Computed values

ordered Mg$_{0.25}$Cd$_{0.25}$Zn$_{0.5}$O (space group Pm, #6)
functional: r2SCAN+D3(BJ)
remark: doubtful: it includes the strain energy of another functional's geometry
energy of mixing from CdZnO2 and MgZnO2 in the Pmc21 structure: 18.52 meV/atom